DFT results

r²SCAN gives a Zn atom (bonded to 3 O; to 4 O without the defect; 3.05 Å from the defect) at an O vacancy holding one H (charge -1; as H on metal; the missing O was bonded to 1 In and 3 Zn; nearest metals Zn at 1.7 Å, In at 2.0 Å, Zn at 2.3 Å, Zn at 3.1 Å and Zn at 3.2 Å) in reduced-density amorphous InGaZnO₄ (ρ = 4.75 g cm⁻³) (remark: not checked against measurements; a learned potential made the glass; it may ionize in a larger cell; metals trap two of the electrons, and in HSE06 such forms are almost never as stable as charge +1; without the cell's charged background, about 0.2 eV higher per unit of positive charge; with the core hole its sign may differ) an initial-state zinc 1s core-electron binding energy minus its mean value in the film without defects of 0.97 eV and an initial-state ΔBE(Zn 1s) vs. the same atom without the defect of 0.34 eV.